DFT results

When Lu5Ru4In (space group P4/mmm) is calculated with PET-OMat-S (machine-learned potential), the B_0 is 101 GPa.
We ran DFT-PBEsol on Sc3Pt2Ag (space group P4/mmm) and found that its B_0 is 123 GPa.
When ScSbS (space group P4/nmm, #129) is calculated with PET-OMat-S (machine-learned potential), the volume is 22.0 Å³/atom.
When MnAlGe (space group Pmmn, #59) (up-up-down-down magnetic structure) is calculated with DFT-HSE06, the magnetization M is 0.00 μB per atom. As measured, MnAlGe (Cu2Sb type, P4/nmm) has a saturation moment per atom of 0.567 μB.
When Mg3YLu2Co2Au (space group Amm2, #38) is calculated with DFT-PBEsol, the DOS within ~0.2 eV of E_F is 0.766 states/eV per atom.
When TiNi4Au (space group F-43m, #216) (at p = 2.5 GPa) is calculated with DFT-r2SCAN, the volume is 12.1 Å³/atom.
When Si2CN4 (space group Aea2) (-4.5% biaxial strain in the (010) plane, other dimensions held) is calculated with DFT-HSE06, the computed minimum direct energy gap is 5.851 eV, the harmonic average of the effective mass of holes over crystal directions is 1.783 m_0, the strain energy E_s is 34.33 meV/atom and the mean in-plane normal stress in the tension-positive convention is -9.334 GPa.
When ordered Hf0.5Zr0.5PtPd2 (space group P4/mmm, #123) (-1.6% (110) biaxial strain) is calculated with DFT-r2SCAN (remark: doubtful: the average over energy may be far from the value at the Fermi level itself, and can even change the other way), the DOS within ~0.2 eV of E_F is 0.221 states/eV per atom.
When MoIr3Co2 (space group P-6m2, #187) is calculated with DFT-PBEsol, the E_form is -0.06 eV/atom.
When Nb3HfO8 (space group Pmmm, #47) is calculated with DFT-PBEsol, the computed bandgap energy is 0.00 eV.
We ran DFT-r2SCAN on Ga7P4As3 (space group R3m, #160) and found that its harmonic average of the effective mass of holes over crystal directions is 0.219 m_0.
When Sc2Si4O11 (space group P-1, #2) (uniaxial strain ε = -1.6% along [100]) is calculated with TASK, the computed minimum direct energy gap is 5.611 eV.
When Zr4NbN5 (space group R-3m, #166) is calculated with PET-OMat-S (machine-learned potential) (remark: without LO-TO splitting), the top zone-centre optical mode is 505 cm^-1.
We ran DFT-r2SCAN on Ca2Ag7AuP4 (space group Pm, #6) (-1.2% (001) biaxial strain) and found that its cell length a is 7.788 Å, its cell parameter along the b axis is 4.110 Å, its length of lattice vector c is 8.072 Å, its D_calc is 7.430 g/cc, its avg. NN distance r_NN is 2.606 Å and its minimum distance from P to its nearest neighbors is 2.452 Å.
When MgNa2SnSe4 (space group I-4, #82) (cell parameters taken from MgAg2SnSe4) is calculated with DFT-HSE06, the computed minimum direct energy gap is 3.061 eV.
When HfZr2Pt4Ge4 (space group Immm, #71) is calculated with DFT-r2SCAN, the volume is 17.1 Å³/atom.
We ran DFT-r2SCAN on MoNi3 (space group Pm-3n) and found that its B_0 is 249 GPa.
When Y6Rh2Al5ZnGe4 (space group Amm2) is calculated with DFT-r2SCAN, the E_form is -0.96 eV/atom.
We ran PBEsol+DMFT on Tl2VSCl5 (space group I4mm, #107) (+2% (001) biaxial strain) and found that its largest long-lived d-shell local moment in the paramagnetic state is 0.049 μB and its largest instantaneous d-shell magnetic moment is 1.626 μB.
We ran DFT (LDA) on ordered Rb0.5K0.5Br0.5I0.5 (space group P4/mmm, #123) and found that its electron band mass is 0.33 m_0.
When ordered SrTe0.5Se0.5S (space group Pm, #6) is calculated with optB88-vdW, the DOS within ~0.2 eV of E_F is 0.188 states/eV per atom.
When CuCd2GaS4 (space group I-42m, #121) is calculated with DFT-PBEsol, the electron band mass is 0.10 m_0.
We ran r2SCAN+SOC on In4CuO7 (space group C2/m) and found that its DOS within ~0.4 eV of E_F is 0.080 states/eV per atom.
When Ca5Au4Al (space group P4/mmm) is calculated with WC, the DOS within ~0.2 eV of E_F is 0.677 states/eV per atom.